Calculated properties

Calculations on Cu3Au-type VIr3 with r2SCAN+SOC yield an average DOS within approximately ±0.4 eV of the Fermi level of 0.606 states/eV per atom. Calculations on In at the Zn position in Sr3CoZnO6 in R-3c, rhombohedral (1 in every 4 substituted) with GGA-PBEsol yield an average DOS within approximately ±0.4 eV of the Fermi level of 0.351 states/eV per atom, a spin polarization near the Fermi level of -69.83 %, a total spin magnetic moment of the cell of 3 μB and a maximum spin magnetic moment on a single atom of 0.638 μB. With r²SCAN, we obtain for Co substituting for Sn in alpha-Sn in Fd-3m (1 in 32) (remark: doubtful) an average DOS within approximately ±0.4 eV of the Fermi level of 0.211 states/eV per atom, a spin polarization near the Fermi level of 27.49 % and a total spin magnetic moment of the cell of 2.088 μB. Calculations on the neutral Se vacancy (site 1 of 4) in Hf3TaS4Se4 in Cm, monoclinic (24-atom host supercell) with rev-vdW-DF2 yield an average DOS within approximately ±0.4 eV of the Fermi level of 0.388 states/eV per atom. Calculations on Nb4Se3S3 in Pm, monoclinic with r²SCAN yield an average DOS within approximately ±0.4 eV of the Fermi level of 0.462 states/eV per atom, a shear modulus (VRH average) of 45.41 GPa, a polycrystalline Young's modulus (Hill) of 113.9 GPa, a Poisson's ratio νH in the Hill approximation of 0.254, a vL (polycrystal) of 4.788 km s⁻¹ and a vt (polycrystal) of 2.748 km s⁻¹. With rev-vdW-DF2, we obtain for Ga at the Ge position in BaPd3Ge in Imma, orthorhombic (1 in every 6 substituted) an average DOS within approximately ±0.4 eV of the Fermi level of 0.390 states/eV per atom. Calculations on Sb substituting for Zr in rock-salt ZrN in Fm-3m (1 in 16) with r²SCAN yield an average DOS within approximately ±0.4 eV of the Fermi level of 0.304 states/eV per atom. Calculations on Pb at the Sr position (10-fold site) in SrRuO3 in C2221, orthorhombic (1 in every 8 substituted) with vdW-DF yield an average DOS within approximately ±0.4 eV of the Fermi level of 0.605 states/eV per atom.